Relaxed structures from a DFT study of these cases:
- an O vacancy with added N near the interface of monoclinic HfO2(001) on amorphous SiO2
- an O vacancy near the interface of monoclinic HfO2(001) on amorphous SiO2

They can include metastable forms and reference structures, such as a clean host or a free molecule. Learned potentials proposed many of the starting structures, and made any amorphous part.

A periodic cell (Hf50NO177Si39, charge +3, net moment 2 μB), relaxed in HSE06:
267
Lattice="11.4649 0 0 0.1224 11.5557 0 0 0 26.6217" pbc="T T T"
O 0.53 4.083 0.032
O 10.479 1.843 0.085
O 2.89 8.645 0.07
O 7.95 8.856 0.112
O 3.436 11.321 0.087
O 1.207 6.736 0.22
O 6.113 4.146 0.291
O 2.774 2.294 0.503
O 9.643 5.288 0.549
O 0.596 9.302 0.488
O 7.444 0.271 0.608
Hf 5.683 11.402 0.616
O 5.496 7.013 0.723
Hf 3.584 6.787 0.868
Hf 10.006 9.019 0.945
Hf 0.773 2.239 1.182
Hf 7.725 4.505 1.206
Hf 4.687 3.193 1.349
Hf 9.116 0.798 1.37
Hf 2.393 10.097 1.519
Hf 0.127 5.591 1.556
Hf 6.828 8.012 1.657
O 1.179 0.315 1.773
O 8.28 2.701 1.8
O 3.598 4.929 1.759
O 5.838 9.741 1.883
O 10.635 7.365 2.017
O 5.455 1.473 2.364
O 10.113 10.705 2.399
O 0.898 3.779 2.527
O 7.742 6.175 2.462
O 3.267 8.357 2.556
O 10.81 1.756 2.722
O 8.612 8.675 2.734
O 6.287 4.048 2.806
O 3.828 10.965 2.784
O 1.628 6.266 2.862
O 3.51 2.853 3.206
O 10.32 5.121 3.233
O 8.122 0.561 3.273
O 1.224 9.734 3.256
O 5.864 7.579 3.472
Hf 7.117 2.296 3.627
Hf 0.321 11.552 3.61
Hf 2.614 4.625 3.66
Hf 9.493 6.965 3.683
Hf 4.815 9.347 3.709
Hf 3.955 1.059 3.99
Hf 10.855 3.358 4.109
Hf 6.306 5.701 4.139
Hf 1.752 7.937 4.096
Hf 8.65 10.314 4.071
O 1.918 0.792 4.413
O 8.846 3.038 4.492
O 4.311 5.385 4.503
O 6.643 10.014 4.473
O 11.211 7.558 4.59
O 5.84 1.313 5.032
O 10.525 10.547 5.05
O 1.285 3.643 5.101
O 8.2 5.928 5.127
O 3.62 8.251 5.154
O 11.129 1.463 5.328
O 4.359 10.723 5.339
O 6.583 3.778 5.355
O 2.051 6.081 5.442
O 8.94 8.38 5.414
O 3.572 2.079 5.884
O 1.344 8.994 5.911
O 8.265 11.313 5.931
O 10.49 4.392 5.95
O 5.954 6.626 6.05
Hf 1.576 1.749 6.237
Hf 8.485 4.054 6.263
Hf 3.924 6.374 6.345
Hf 10.849 8.639 6.315
Hf 6.267 10.97 6.258
Hf 9.898 0.417 6.668
Hf 5.295 2.759 6.657
Hf 3.086 9.68 6.701
Hf 0.758 5.074 6.753
Hf 7.692 7.355 6.777
O 8.959 2.229 7.13
O 2.116 11.467 7.051
O 4.399 4.571 7.194
O 6.731 9.138 7.153
O 11.286 6.866 7.27
O 6.184 1.074 7.661
O 1.641 3.391 7.73
O 10.841 10.291 7.657
O 8.571 5.644 7.796
O 3.979 7.986 7.763
O 0.079 1.312 7.943
O 7.004 3.617 7.92
O 4.771 10.53 7.912
O 2.439 5.933 8.057
O 9.331 8.181 8.128
O 4.251 2.45 8.517
O 1.977 9.323 8.495
O 8.79 0.068 8.557
O 11.102 4.711 8.636
O 6.621 7.006 8.709
Hf 7.887 1.859 8.825
Hf 3.299 4.207 8.941
Hf 5.634 8.797 8.905
Hf 1.043 11.127 8.851
Hf 10.252 6.514 9.046
Hf 4.623 0.611 9.232
Hf 0.149 2.888 9.35
Hf 7.073 5.13 9.272
Hf 2.464 7.596 9.388
Hf 9.349 9.846 9.36
O 2.663 0.263 9.666
O 7.368 9.479 9.825
O 9.607 2.461 9.857
O 0.509 7.16 9.911
O 5.154 4.925 9.989
O 11.207 10.13 10.221
O 6.548 0.787 10.257
O 1.983 3.163 10.315
O 4.353 7.722 10.398
O 0.414 0.99 10.549
O 7.298 3.248 10.455
O 5.072 10.227 10.47
O 8.681 5.443 10.618
O 2.78 5.559 10.635
O 9.733 7.83 10.941
O 4.305 1.638 11.036
O 2.095 8.882 11.101
O 11.199 3.932 11.244
O 8.915 10.83 11.244
Hf 6.941 10.694 11.434
Hf 2.291 1.191 11.523
Hf 9.197 3.558 11.553
Hf 4.475 5.92 11.655
Hf 0.202 8.281 11.728
Hf 6.068 2.285 11.775
Hf 3.83 9.46 11.913
Hf 10.732 11.505 11.863
Hf 1.52 4.529 12.037
N 6.479 6.897 11.988
O 6.889 8.047 12.091
O 3.105 11.165 12.369
O 4.97 3.879 12.543
O 1.455 6.821 12.536
Hf 8.859 6.775 12.508
O 10.981 9.802 12.732
O 7.166 0.774 12.812
O 9.598 1.675 12.758
O 2.541 2.855 12.83
O 7.615 3.154 12.994
O 3.915 7.7 13.019
O 5.58 10.464 13.037
O 0.714 0.604 13.098
O 9.468 4.906 13.148
O 3.226 5.375 13.288
O 10.656 6.97 13.393
O 4.78 1.567 13.581
Si 8.214 1.772 13.632
Si 3.971 3.052 13.586
Si 2.643 6.863 13.637
O 0.573 4.634 13.748
Si 10.727 5.435 14.109
Si 5.093 0.013 14.211
O 1.602 9.777 14.246
O 8.18 7.149 14.309
Si 0.886 11.271 14.454
O 4.013 10.932 15.028
O 10.844 11.077 15.046
O 3.826 3.458 15.084
O 2.203 7.368 15.092
O 8.179 1.741 15.237
O 6.208 0.236 15.329
O 1.642 0.406 15.629
Si 1.6 8.805 15.572
O 8.988 9.235 15.631
O 10.441 5.209 15.657
Si 8.318 7.757 15.808
O 11.531 8.724 16.029
Si 10.39 9.89 16.075
Si 6.889 1.387 16.234
Si 2.995 11.104 16.27
O 5.962 2.712 16.399
O 6.848 7.828 16.425
Si 4.574 3.563 16.513
O 4.76 5.143 16.735
O 2.501 9.597 16.659
O 9.172 6.936 16.924
Si 10.33 5.837 17.161
O 3.509 0.34 17.498
O 10.308 10.513 17.53
O 3.524 2.968 17.562
O 0.268 6.526 17.552
O 4.646 7.685 17.646
O 7.213 0.77 17.677
Si 6.148 8.298 17.799
O 6.379 9.885 17.849
Si 4.275 6.128 17.94
O 2.707 5.986 18.198
O 10.044 4.75 18.342
Si 3.109 1.65 18.388
O 1.538 1.587 18.707
Si 7.06 11.072 18.715
Si 1.282 6.395 18.81
Si 10.1 10.654 19.122
O 5.126 5.61 19.203
O 6.735 7.683 19.186
O 8.496 10.705 19.371
O 10.737 0.429 19.593
O 1.394 7.788 19.588
O 4.012 1.679 19.7
Si 10.789 4.423 19.788
O 0.702 5.268 19.801
Si 0.451 1.477 19.914
O 10.792 9.406 19.883
O 5.969 11.351 19.86
O 11.162 2.885 20.013
Si 6.237 6.41 20.054
O 7.489 5.463 20.361
Si 0.769 8.958 20.482
O 1.849 10.173 20.468
Si 4.865 0.755 20.703
O 9.874 4.84 21.05
O 1.265 1.036 21.262
O 5.9 1.688 21.501
O 5.5 6.794 21.453
Si 8.386 4.993 21.619
Si 2.251 11.25 21.624
O 3.86 11.531 21.597
O 5.266 4.17 21.959
O 0.571 8.497 22.026
O 7.786 3.574 22.182
Si 6.284 2.978 22.365
Si 5.054 5.673 22.529
O 8.325 6.156 22.768
O 3.551 5.787 23.049
O 1.751 10.598 23.046
Si 0.771 9.325 23.396
O 5.985 5.814 23.848
O 6.051 2.459 23.894
Si 7.378 6.569 24.024
O 10.807 9.801 23.966
O 10.128 0.691 24.317
O 1.686 4.713 24.338
O 7.119 8.135 24.277
O 11.244 2.978 24.394
Si 3.212 5.16 24.505
O 8.295 10.388 24.483
O 3.516 1.408 24.57
O 1.342 8.373 24.577
O 10.673 5.478 24.761
Si 9.819 10.755 24.784
Si 4.79 2.415 24.869
O 4.103 3.863 24.919
Si 0.321 4.356 25.039
Si 11.083 1.611 25.183
Si 7.288 9.398 25.276
O 8.103 5.999 25.377
O 1.115 1.085 25.69
O 3.466 6.208 25.658
O 5.954 10.182 25.699
Si 9.662 6.188 25.787
Si 2.755 1.089 25.961
O 10.133 7.69 26.027
Si 1.392 8.206 26.168
O 5.186 1.813 26.352
O 9.97 10.767 26.413

A periodic cell (Hf50NO177Si39, charge +3, net moment 2 μB), relaxed in HSE06:
267
Lattice="11.4649 0 0 0.1224 11.5557 0 0 0 26.6217" pbc="T T T"
O 0.534 4.082 0.032
O 10.485 1.84 0.086
O 2.894 8.643 0.069
O 7.954 8.854 0.11
O 3.441 11.32 0.087
O 1.21 6.736 0.219
O 6.121 4.145 0.292
O 2.781 2.293 0.504
O 9.646 5.288 0.544
O 0.601 9.301 0.488
O 7.449 0.269 0.609
Hf 5.687 11.4 0.618
O 5.499 7.012 0.721
Hf 3.587 6.785 0.869
Hf 10.01 9.016 0.944
Hf 0.779 2.236 1.182
Hf 7.733 4.501 1.208
Hf 9.122 0.794 1.37
Hf 4.694 3.191 1.35
Hf 2.398 10.095 1.519
Hf 0.132 5.589 1.555
Hf 6.833 8.009 1.656
O 1.184 0.312 1.774
O 8.287 2.696 1.802
O 3.605 4.927 1.76
O 5.844 9.738 1.883
O 10.64 7.362 2.017
O 5.461 1.47 2.365
O 10.119 10.702 2.4
O 0.904 3.777 2.527
O 7.747 6.172 2.462
O 3.271 8.354 2.555
O 10.816 1.753 2.722
O 8.617 8.672 2.732
O 6.293 4.043 2.807
O 3.834 10.963 2.783
O 1.633 6.263 2.862
O 3.517 2.851 3.208
O 10.324 5.117 3.231
O 8.128 0.557 3.273
O 1.23 9.731 3.257
O 5.868 7.575 3.47
Hf 7.122 2.291 3.629
Hf 0.327 11.549 3.611
Hf 2.621 4.622 3.66
Hf 9.498 6.961 3.683
Hf 4.82 9.343 3.708
Hf 3.96 1.055 3.991
Hf 10.863 3.354 4.108
Hf 6.311 5.697 4.139
Hf 1.757 7.934 4.096
Hf 8.656 10.31 4.07
O 1.924 0.789 4.413
O 8.854 3.032 4.492
O 4.316 5.38 4.505
O 6.648 10.01 4.472
O 11.216 7.553 4.591
O 5.846 1.308 5.033
O 10.531 10.542 5.05
O 1.292 3.638 5.102
O 8.206 5.923 5.127
O 3.626 8.247 5.154
O 11.135 1.458 5.328
O 4.363 10.719 5.338
O 6.589 3.772 5.355
O 2.058 6.077 5.444
O 8.945 8.377 5.41
O 3.578 2.073 5.889
O 10.498 4.388 5.95
O 1.35 8.988 5.912
O 8.271 11.308 5.931
O 5.959 6.623 6.046
Hf 1.582 1.743 6.239
Hf 8.493 4.044 6.261
Hf 3.931 6.371 6.346
Hf 10.854 8.637 6.314
Hf 6.272 10.965 6.257
Hf 9.904 0.412 6.669
Hf 5.302 2.754 6.66
Hf 3.092 9.676 6.702
Hf 0.768 5.067 6.753
Hf 7.697 7.35 6.774
O 2.119 11.46 7.049
O 8.963 2.221 7.132
O 6.737 9.133 7.15
O 4.408 4.569 7.198
O 11.299 6.863 7.271
O 6.189 1.066 7.664
O 1.653 3.386 7.731
O 10.849 10.288 7.657
O 8.583 5.638 7.792
O 3.982 7.981 7.763
O 0.085 1.309 7.943
O 7.012 3.607 7.916
O 4.776 10.524 7.911
O 2.445 5.926 8.066
O 9.34 8.178 8.121
O 4.271 2.453 8.527
O 1.984 9.32 8.5
O 8.795 0.058 8.558
O 11.105 4.704 8.631
O 6.631 6.999 8.698
Hf 7.886 1.843 8.83
Hf 3.311 4.204 8.946
Hf 5.641 8.791 8.901
Hf 1.049 11.124 8.853
Hf 10.261 6.509 9.034
Hf 4.634 0.602 9.239
Hf 0.154 2.884 9.349
Hf 7.083 5.119 9.261
Hf 2.467 7.595 9.393
Hf 9.352 9.839 9.362
O 2.666 0.273 9.659
O 7.374 9.461 9.822
O 9.613 2.45 9.854
O 0.512 7.144 9.919
O 5.179 4.95 9.996
O 11.211 10.122 10.22
O 6.554 0.76 10.269
O 1.986 3.172 10.313
O 4.36 7.721 10.395
O 7.299 3.228 10.451
O 5.072 10.227 10.465
O 0.417 0.986 10.551
O 8.666 5.423 10.628
O 2.811 5.561 10.65
O 9.719 7.819 10.936
O 4.305 1.637 11.037
O 2.099 8.861 11.11
O 11.201 3.927 11.243
O 8.918 10.815 11.249
Hf 2.293 1.197 11.523
Hf 6.944 10.641 11.463
Hf 9.201 3.533 11.552
Hf 4.5 5.945 11.654
Hf 0.197 8.264 11.734
Hf 6.074 2.257 11.777
O 6.561 6.95 11.935
Hf 3.84 9.462 11.913
Hf 10.738 11.494 11.864
Hf 1.526 4.535 12.034
N 6.652 8.187 12.171
O 3.079 11.156 12.351
O 4.993 3.895 12.526
Hf 8.834 6.742 12.477
O 1.459 6.814 12.549
O 10.994 9.793 12.732
O 7.174 0.75 12.822
O 9.601 1.664 12.757
O 2.552 2.87 12.825
O 7.617 3.135 12.993
O 3.929 7.693 13.016
O 5.538 10.508 13.046
O 0.707 0.615 13.107
O 9.46 4.895 13.141
O 3.244 5.377 13.29
O 10.638 6.96 13.372
O 4.786 1.598 13.579
Si 8.217 1.754 13.635
Si 3.983 3.091 13.576
Si 2.655 6.861 13.641
O 0.572 4.632 13.741
Si 10.723 5.432 14.095
Si 5.073 0.049 14.223
O 8.136 7.152 14.266
O 1.605 9.798 14.255
Si 0.874 11.285 14.464
O 3.981 10.988 15.036
O 10.826 11.077 15.04
O 3.843 3.482 15.079
O 2.218 7.385 15.09
O 8.184 1.735 15.241
O 6.191 0.255 15.342
O 10.437 5.204 15.642
Si 1.602 8.818 15.572
O 8.983 9.221 15.588
O 1.605 0.419 15.658
Si 8.293 7.754 15.771
O 11.531 8.724 16.016
Si 10.376 9.878 16.057
Si 6.89 1.4 16.24
Si 2.971 11.127 16.286
O 5.976 2.734 16.404
O 6.83 7.844 16.402
Si 4.585 3.582 16.511
O 4.766 5.163 16.736
O 2.496 9.611 16.665
O 9.142 6.923 16.883
Si 10.309 5.836 17.142
O 3.49 0.354 17.517
O 0.237 6.537 17.544
O 10.27 10.482 17.519
O 3.532 2.984 17.555
O 4.637 7.701 17.641
O 7.212 0.781 17.683
Si 6.143 8.306 17.787
O 6.383 9.891 17.848
Si 4.26 6.146 17.934
O 2.687 6.005 18.166
O 10.024 4.749 18.323
Si 3.105 1.677 18.393
O 1.533 1.631 18.706
Si 7.054 11.082 18.717
Si 1.262 6.397 18.792
Si 10.088 10.65 19.111
O 5.091 5.629 19.211
O 6.73 7.678 19.169
O 8.488 10.718 19.38
O 10.742 0.426 19.549
O 1.373 7.781 19.585
O 4.007 1.706 19.706
Si 10.771 4.422 19.769
O 0.693 5.253 19.771
Si 0.437 1.485 19.9
O 10.78 9.41 19.885
O 5.954 11.362 19.852
O 11.126 2.882 20.009
Si 6.223 6.415 20.047
O 7.469 5.458 20.349
Si 0.757 8.956 20.479
O 1.84 10.168 20.461
Si 4.854 0.766 20.7
O 9.863 4.856 21.029
O 1.245 1.034 21.248
O 5.893 1.69 21.505
O 5.5 6.802 21.454
Si 8.376 4.998 21.604
Si 2.237 11.251 21.613
O 3.844 11.539 21.585
O 5.266 4.176 21.959
O 0.564 8.496 22.025
O 7.785 3.576 22.172
Si 6.284 2.982 22.363
Si 5.055 5.678 22.529
O 8.318 6.162 22.753
O 1.742 10.601 23.038
O 3.552 5.789 23.05
Si 0.768 9.325 23.393
O 5.986 5.82 23.848
O 6.058 2.464 23.894
Si 7.381 6.574 24.016
O 10.804 9.797 23.967
O 10.134 0.689 24.317
O 1.692 4.707 24.338
O 7.124 8.139 24.272
O 11.247 2.976 24.395
Si 3.217 5.159 24.505
O 8.295 10.393 24.485
O 3.523 1.408 24.571
O 1.345 8.376 24.575
O 10.681 5.479 24.759
Si 9.82 10.755 24.785
Si 4.797 2.416 24.87
O 4.109 3.864 24.921
Si 0.326 4.354 25.038
Si 11.089 1.61 25.184
Si 7.291 9.399 25.276
O 8.111 6.002 25.364
O 1.121 1.085 25.69
O 3.467 6.208 25.659
O 5.956 10.18 25.7
Si 9.667 6.188 25.782
Si 2.762 1.089 25.962
O 10.139 7.69 26.026
Si 1.396 8.206 26.166
O 5.193 1.813 26.353
O 9.973 10.766 26.414

A periodic cell (Hf50NO177Si39, charge +2, net moment 1 μB), relaxed in HSE06:
267
Lattice="11.4649 0 0 0.1224 11.5557 0 0 0 26.6217" pbc="T T T"
O 0.529 4.076 0.041
O 10.484 1.832 0.095
O 2.885 8.64 0.078
O 7.946 8.845 0.11
O 3.441 11.317 0.092
O 1.196 6.732 0.217
O 6.126 4.144 0.299
O 2.778 2.29 0.511
O 9.639 5.285 0.539
O 0.593 9.298 0.499
O 7.449 0.258 0.617
Hf 5.684 11.398 0.637
O 5.477 7.013 0.733
Hf 3.567 6.78 0.896
Hf 10.001 9.012 0.955
Hf 0.776 2.229 1.198
Hf 7.735 4.491 1.222
Hf 9.118 0.789 1.387
Hf 4.699 3.188 1.366
Hf 2.395 10.092 1.533
Hf 0.125 5.583 1.565
Hf 6.822 8.001 1.662
O 1.182 0.308 1.779
O 8.287 2.687 1.807
O 3.603 4.915 1.763
O 5.838 9.733 1.886
O 10.629 7.354 2.012
O 5.458 1.458 2.367
O 10.116 10.694 2.401
O 0.898 3.771 2.534
O 7.737 6.167 2.457
O 3.268 8.35 2.561
O 10.812 1.745 2.73
O 8.609 8.667 2.731
O 6.289 4.03 2.813
O 3.832 10.958 2.789
O 1.64 6.26 2.851
O 3.52 2.847 3.217
O 10.318 5.111 3.229
O 8.128 0.552 3.283
O 1.23 9.729 3.266
O 5.867 7.573 3.477
Hf 7.119 2.284 3.649
Hf 0.322 11.546 3.63
Hf 2.611 4.615 3.675
Hf 9.488 6.958 3.69
Hf 4.816 9.341 3.724
Hf 3.954 1.049 4.008
Hf 10.854 3.349 4.123
Hf 6.301 5.69 4.148
Hf 1.752 7.928 4.109
Hf 8.651 10.301 4.085
O 1.919 0.788 4.415
O 8.845 3.03 4.493
O 4.308 5.376 4.5
O 6.642 10.014 4.471
O 11.21 7.55 4.582
O 5.842 1.305 5.038
O 1.287 3.632 5.103
O 8.197 5.92 5.112
O 10.527 10.542 5.053
O 3.622 8.244 5.157
O 11.13 1.455 5.335
O 4.358 10.714 5.344
O 6.584 3.768 5.364
O 2.051 6.07 5.435
O 8.939 8.373 5.399
O 3.574 2.061 5.897
O 10.488 4.379 5.949
O 1.344 8.972 5.92
O 8.266 11.292 5.943
O 5.948 6.606 6.046
Hf 1.574 1.741 6.258
Hf 8.481 4.044 6.279
Hf 10.845 8.617 6.328
Hf 6.264 10.957 6.275
Hf 3.918 6.362 6.358
Hf 9.898 0.403 6.689
Hf 5.295 2.75 6.681
Hf 3.085 9.663 6.72
Hf 0.757 5.062 6.77
Hf 7.684 7.349 6.772
O 2.111 11.45 7.045
O 8.954 2.217 7.13
O 6.707 9.12 7.132
O 4.394 4.559 7.19
O 11.287 6.85 7.26
O 6.187 1.057 7.671
O 1.641 3.371 7.73
O 10.847 10.27 7.658
O 8.555 5.639 7.758
O 3.977 7.968 7.765
O 0.079 1.298 7.947
O 7.009 3.606 7.936
O 4.766 10.52 7.916
O 2.436 5.919 8.054
O 9.329 8.17 8.097
O 4.262 2.446 8.531
O 1.983 9.311 8.51
O 8.816 0.066 8.573
O 11.108 4.701 8.625
O 6.631 7.009 8.699
Hf 7.905 1.851 8.851
Hf 5.628 8.785 8.92
Hf 1.05 11.118 8.861
Hf 3.311 4.212 8.969
Hf 10.226 6.496 9.061
Hf 4.639 0.602 9.246
Hf 7.078 5.136 9.284
Hf 0.151 2.886 9.363
Hf 2.456 7.569 9.421
Hf 9.363 9.81 9.372
O 2.67 0.269 9.657
O 7.363 9.52 9.769
O 9.606 2.461 9.865
O 0.489 7.133 9.927
O 5.142 4.913 9.968
O 11.217 10.146 10.219
O 6.567 0.78 10.275
O 1.992 3.17 10.318
O 4.352 7.736 10.395
O 0.428 0.992 10.548
O 7.3 3.271 10.481
O 8.792 5.433 10.471
O 5.074 10.235 10.468
O 2.791 5.577 10.634
O 9.694 7.91 10.859
O 4.314 1.633 11.043
O 2.086 8.851 11.121
O 11.206 3.917 11.24
O 8.918 10.801 11.258
Hf 6.946 10.644 11.442
Hf 2.301 1.187 11.525
Hf 9.195 3.609 11.561
Hf 4.548 5.92 11.683
Hf 0.164 8.251 11.746
Hf 6.085 2.265 11.787
N 6.569 6.684 11.931
O 6.89 7.976 11.944
Hf 3.839 9.429 11.903
Hf 10.735 11.508 11.853
Hf 1.524 4.55 12.041
O 3.105 11.145 12.348
Hf 8.674 6.92 12.441
O 4.98 3.864 12.548
O 1.465 6.811 12.544
O 10.996 9.816 12.732
O 7.173 0.743 12.825
O 9.609 1.665 12.759
O 2.536 2.857 12.836
O 7.62 3.127 13.007
O 3.931 7.689 13.03
O 5.576 10.45 13.043
O 0.723 0.615 13.092
O 9.362 4.988 13.101
O 3.235 5.365 13.31
O 10.624 7.02 13.273
O 4.775 1.556 13.585
Si 8.228 1.747 13.628
Si 3.97 3.049 13.581
Si 2.655 6.856 13.637
O 0.481 4.665 13.694
Si 10.647 5.519 14.015
Si 5.09 0.002 14.207
O 1.603 9.791 14.249
O 8.235 7.287 14.324
Si 0.891 11.285 14.444
O 4.012 10.917 15.031
O 10.851 11.108 15.049
O 3.829 3.44 15.087
O 2.201 7.378 15.088
O 8.186 1.718 15.238
O 6.194 0.23 15.339
O 1.65 0.418 15.624
O 10.401 5.32 15.587
Si 1.588 8.81 15.562
O 8.963 9.335 15.746
Si 8.328 7.832 15.834
O 11.514 8.742 16.012
Si 10.408 9.941 16.1
Si 6.891 1.38 16.227
Si 2.99 11.098 16.263
O 5.97 2.71 16.406
O 6.845 7.847 16.435
Si 4.577 3.553 16.51
O 4.758 5.135 16.737
O 2.481 9.6 16.662
O 9.172 7 16.955
Si 10.327 5.885 17.112
O 3.507 0.328 17.497
O 0.272 6.553 17.522
O 3.527 2.96 17.564
O 4.634 7.685 17.636
O 10.417 10.578 17.557
O 7.214 0.771 17.677
Si 6.131 8.308 17.798
Si 4.263 6.128 17.927
O 6.349 9.896 17.862
O 2.695 5.99 18.183
O 10.057 4.77 18.285
Si 3.11 1.639 18.382
O 1.539 1.572 18.711
Si 7.064 11.075 18.71
Si 1.274 6.422 18.784
Si 10.121 10.676 19.135
O 5.098 5.619 19.206
O 6.705 7.696 19.194
O 8.51 10.694 19.338
O 1.402 7.813 19.568
O 10.723 0.453 19.66
O 4.016 1.668 19.695
Si 10.78 4.446 19.741
O 0.68 5.309 19.784
Si 0.456 1.496 19.924
O 10.797 9.422 19.903
O 5.996 11.358 19.879
O 11.181 2.915 19.981
Si 6.209 6.419 20.052
O 7.458 5.464 20.349
Si 0.781 8.972 20.481
O 1.852 10.196 20.47
Si 4.873 0.757 20.705
O 9.849 4.845 20.999
O 1.28 1.065 21.271
O 5.897 1.702 21.504
O 5.479 6.8 21.456
Si 8.373 5.003 21.596
Si 2.255 11.269 21.629
O 3.867 11.537 21.603
O 5.254 4.176 21.968
O 0.599 8.5 22.025
O 7.779 3.588 22.177
Si 6.279 2.989 22.371
Si 5.046 5.679 22.539
O 8.323 6.173 22.739
O 1.751 10.612 23.048
O 3.548 5.795 23.07
Si 0.777 9.332 23.397
O 5.995 5.821 23.843
O 6.056 2.463 23.899
O 10.804 9.801 23.95
Si 7.387 6.582 24.008
O 10.134 0.686 24.323
O 1.694 4.69 24.346
O 7.118 8.145 24.267
O 11.239 2.973 24.405
Si 3.214 5.158 24.524
O 8.296 10.387 24.485
O 3.522 1.411 24.58
O 1.344 8.386 24.583
O 10.688 5.479 24.761
Si 9.822 10.748 24.786
Si 4.798 2.416 24.881
O 4.117 3.867 24.925
Si 0.325 4.349 25.049
Si 11.087 1.604 25.195
O 8.118 6.006 25.348
Si 7.286 9.399 25.281
O 1.121 1.079 25.691
O 3.456 6.205 25.677
O 5.954 10.186 25.703
Si 9.67 6.19 25.782
Si 2.761 1.087 25.971
O 10.136 7.694 26.021
Si 1.388 8.206 26.177
O 5.195 1.814 26.361
O 9.975 10.755 26.412
